DFT results

(111) surface of silicon with every outermost atom terminated by a single hydrogen atom, etch step (*Si)3Si• + NF3(g) → (*Si)3SiF + NF2(g) (the dangling bond taking F from NF3), lateral cell size: 1.15 nm² by HSE06-D3(BJ)//r2SCAN+rVV10 (remark: its k-points omit Γ, so the gap may be too wide) => computed HOMO–LUMO gap of the thin slab before the step, including surface states 1.49 eV, slab HOMO energy vs. vacuum before the reaction step -5.30 eV, pre-reaction lowest unoccupied energy level of the slab with respect to vacuum -3.80 eV, computed energy gap Eg of the thin slab with its surface states at the transition state 1.38 eV, computed gap between the highest occupied and lowest unoccupied levels of the thin slab, surface states included, after the step and loss of any gaseous product 1.84 eV, vacuum-referenced energy of the slab's highest occupied state after reaction and desorption of any volatile product -5.50 eV
α-cristobalite SiO2(101) with 4.9 Si-H per nm², etch step (*O)3SiH + HF(g) + HF(g) → (*O)2SiHF + *OH + HF(g) (HF breaking the Si-O back bond, with a second HF as the proton's relay), lateral cell size: 1.63 nm² by HSE06-D3(BJ)//r2SCAN+rVV10 => computed HOMO–LUMO gap of the thin slab before the step, including surface states 8.43 eV, slab HOMO energy vs. vacuum before the reaction step -8.94 eV, pre-reaction lowest unoccupied energy level of the slab with respect to vacuum -0.51 eV, computed energy gap Eg of the thin slab with its surface states at the transition state 8.13 eV, computed gap between the highest occupied and lowest unoccupied levels of the thin slab, surface states included, after the step and loss of any gaseous product 8.08 eV, vacuum-referenced energy of the slab's highest occupied state after reaction and desorption of any volatile product -8.73 eV